First-principles data

| compound | space group | case | theory | remark | result |
|---|---|---|---|---|---|
| dinickel silicide (Ni₂Si) | Pnma, no. 62 | randomly located carbon interstitial defects (C_i), 6.2 defects per 100 lattice sites | r2SCAN on PBEsol geometries | - | density of states at the Fermi level 0.42 states/(eV atom) |
| c-boron nitride | - | carbon–carbon complex (C_B–C_B), charge +1, spin 1/2, about Cs symmetry, nucleus: B with 4 N at 1.55 to 1.57 Å, 2.34 Å from the atom with the most spin | r2SCAN on HSE06 geometries | - | CQ(¹¹B) 0.35 MHz; spin-up minus spin-down electron count in the atom's Voronoi cell 0.022 electrons |
| MgO | Fm-3m | Sn on Mg's site, net spin 0 μB at charge +2 and 1 μB at charge +1 | DD-r2SCAN | one charge is never the lowest (negative U); such barriers missed their lab check, and real ones can be far lower | Marcus barrier for electron capture in charge state +2 0.11 eV |
| Mg/W co-substituted anatase TiO₂ with 1 Mg and 1 W on the Ti sublattice per 16 f.u. | - | most stable configuration found, fully relaxed cell, orthorhombic Pmm2, parent anatase axes with a ≤ b | PBEsol on r2SCAN+rVV10 geometries | not checked against measurements | mean Born effective charge Z*aa of W 8.29 e; site-averaged b-axis Born effective charge of tungsten 6.08 e; average c-axis Born charge of tungsten 7.47 e; mean Born effective charge Z*aa of O -3.16 e; site-averaged b-axis Born effective charge of oxygen -3.09 e; average c-axis Born charge of oxygen -2.71 e |
| monoclinic hafnium oxide | P2₁/c, no. 14 | lutetium–zirconium complex (Lu_Hf–Zr_Hf), charge state 0, total spin 1/2, approximate point group C1 | HSE06 | - | spin population summed over all Hf atoms -0.03 electrons; spin population summed over all Lu atoms 0.00 electrons; spin population summed over all O atoms 1.03 electrons; spin population summed over all Zr atoms 0.00 electrons |
| dissociation of CH₃CH₂CH₂CH₂* into CH₃CH₂CH₂CH* and H* on the Si-terminated HfSi(210) surface (lattice parameters b < c < a) | - | - | harmonic transition-state theory on optB88-vdW//rev-vdW-DF2 | the same calculation in rev-vdW-DF2 missed its lab check on barriers | log₁₀ of the forward rate constant kf (s⁻¹) at 200 °C 5.5; log₁₀ of the forward rate constant kf (s⁻¹) at 300 °C 6.9; log₁₀ of the forward rate constant kf (s⁻¹) at 400 °C 7.8; log10 of the backward rate constant in site⁻¹ s⁻¹ at 300 °C and unit coverages 3.1 |
| WC | P-6m2 | WC-type structure, under a constant hydrostatic pressure of 4 GPa, in tension along [2-1-10], other stresses relaxed, stress and strain counted from the hydrostatic state | RPBE | - | true tensile stress at 1% strain 5.85 GPa; true tensile stress at 2.5% strain 14.0 GPa; true tensile stress at 5% strain 25.7 GPa; true tensile stress at 7.5% strain 35.8 GPa; true tensile stress at 10% strain 44.2 GPa; true tensile stress at 12.5% strain 50.7 GPa |
| first intermediate in the aqueous cleavage of the Si-O bond of Si(CH3)(OH)2-OSiH3 (a cluster model of a low-k organosilicate) by water | - | 2 further explicit waters, in pure water, associative path; at this point: adduct | ωB97M-V/SMD//B3LYP-D4 | - | Wiberg bond index of the Si–O bond to the leaving group 0.52; IAO atomic charge at the Si centre 1.78 e; IAO atomic charge on the departing O atom -1.04 e |
| GaN in the flat-layer P6_3/mmc-type hexagonal structure (planarity imposed), 33.3% of cation sites occupied by Lu | - | in-plane lattice fixed to that of wurtzite (0001) at -2% biaxial strain, one Ga₃₂Lu₁₆N₄₈ special quasirandom structure | HSE06 on r2SCAN+rVV10 geometries | this method missed its lab check | calculated bandgap energy (counting any defect levels) 2.71 eV |
| amorphous InGaZnO₄ surface carrying 6.9 × 10¹⁴ OH/cm² | - | band of the rock of CH3 bonded to Si (the lower in wavenumber of 2 such; one mode per cell) at the reacting site after the step O-H* + O-SiMe2(NMe2)* → (O)2SiMe2* + HNMe2 (earlier: SiMe2(NMe2)2 binds at O-H and loses NMe2 as HNMe2), supercell cross-section 1.2 nm² | PBEsol | such values missed their lab check in r2SCAN+rVV10; one small patch, and a learned potential made the glass; the product may have lower forms | ν̃_harm 715 1/cm |
| CH2CN adsorbed on Hf/N-terminated HfN(100) | - | - | RPBE//rev-vdW-DF2 | the same calculation in rev-vdW-DF2 missed its lab check | formation energy relative to CH₄(g), NH₃(g) and H₂(g) 2.39 eV |
| amorphous Zn2SiO4 | - | reaction Zn-O + H2 → Zn-H + H-O of one molecule with one Zn-O bond, at one 1.87 Å bond picked as typical, with the attacked Zn bonded to 4 O, and the leaving O to 1 Si and 2 Zn at angles of 111° and 127° to the bond | transition-state theory on r2SCAN+rVV10 | not checked against measurements; a learned potential made the glass; the search is unsure in glasses with a metal; reducing the cations instead may be far more favourable; no tunnelling or back reaction | log10 of the reaction rate constant k in s⁻¹ at 400 °C, starting from the molecular precursor state beside the bond -0.3; log₁₀ of the pseudo-first-order rate constant per bond in s⁻¹, in equilibrium with gas at 1 bar and 400 °C -5.8; log10 of the reaction rate constant k in s⁻¹ at 900 °C, starting from the molecular precursor state beside the bond 4.9; log₁₀ of the pseudo-first-order rate constant per bond in s⁻¹, in equilibrium with gas at 1 bar and 900 °C -0.6 |
| interstitial H in amorphous In-Si oxide (In:Si = 14:1) | - | 152-atom sample no. 5, Fermi level at the conduction band minimum, against ½H2 | HSE06 (relaxed in HSE06) | a learned potential made the glass; not checked against measurements | formation energy of the energetically most favourable site, charge +1 -1.63 eV; E_form at the most stable site (q = -1, hydride only for q = -1) 1.24 eV |
| a Ge dangling bond (backed by three Ge) near the interface of GeO2 on Ge(110) | - | 0.9 Å into the Ge from interface 1 | HSE06 | one site in one model; this method failed its lab check on Si and SiC | energy of the 0/-1 charge transition level above the valence-band maximum of germanium 0.11 eV |
| amorphous oxide with a metal composition of In:Ga:Zn = 1:4:1 | - | O atom (neighbours Ga at 1.90 Å (which has 4 O), Zn at 1.92 Å (4 O), Ga at 1.95 Å (5 O), Zn at 2.40 Å (4 O); 2.44 Å from the defect) at interstitial H (charge -1; as H on metal; nearest metals Ga at 1.7 Å, Zn at 1.9 Å, Zn at 2.6 Å, Ga at 3.1 Å and Ga at 3.3 Å) | r2SCAN ΔSCF | not checked against measurements; a learned potential made the glass; usually not the lowest form at this charge; without the cell's charged background, about 0.2 eV higher per unit of positive charge | oxygen 1s core-level binding energy minus its mean value in the film without defects -0.50 eV |
| the aqueous cleavage of the Si-O bond of SiF3-OZr(OH)3 (a cluster model of a silicate of Zr) by HF2⁻ | - | 3 further explicit waters, etchant at 1 mol/L, an alternative to the lowest path found, associative path | ωB97M-V/C-PCM//B3LYP-D4 | this method missed its lab check; the metal has fewer neighbors than in many solids, so may react far more easily than its film; the metal may hold too few waters; forms with a further bridge, which can be much lower, were left out | free energy of activation ΔG_act (25 °C, max. rise from reactants or any prior minimum) 58.5 kJ/mol |